1. thermally driven ALD of CoSi2 on (111)-oriented, Si-terminated CoSi2 with the pulse sequence [Co(acac)2] → Si2H6, doses: 10 Pa for 2 s then 100 Pa for 10 s, with 5 s purges, acac: acetylacetonate: a mean-field microkinetic model on rev-vdW-DF2 (worse than guessing on published processes) (remark: this model missed its lab check; growth from the precursor alone may be false; the model has no sink for the precursor's carbon, so any that stays limits growth; saturation is unsure, as dense layers rebuild the surface; no growth of CoSi2, with solid SiO2 favoured; that may be false, as this functional puts deposition too far uphill) net Co deposition per ALD cycle at 100 °C 0.00 atoms/nm², net Si deposition per ALD cycle at 100 °C 0.00 atoms/nm², net Co deposition per ALD cycle at 200 °C 0.00 atoms/nm², net Si deposition per ALD cycle at 200 °C 0.00 atoms/nm², net Co deposition per ALD cycle at 300 °C 0.00 atoms/nm², net Si deposition per ALD cycle at 300 °C 0.00 atoms/nm²
2. thermal atomic layer deposition of CoSi on the Co/Si-terminated (100) surface of CoSi by sequential exposure to Co(acac)2, SiH4 and H2, doses: 10 Pa for 2 s then 100 Pa for 10 s then 100 Pa for 10 s, with 5 s purges, acac: acetylacetonate: a mean-field microkinetic model on rev-vdW-DF2 (worse than guessing on published processes) (remark: this model missed its lab check; growth from the precursor alone may be false; the model has no sink for the precursor's carbon, so any that stays limits growth; no growth of CoSi, with solid SiO2 favoured; that may be false, as this functional puts deposition too far uphill; not yet steady) net Co deposition per ALD cycle at 100 °C 0.0098 atoms/nm², net Si deposition per ALD cycle at 100 °C 0.020 atoms/nm²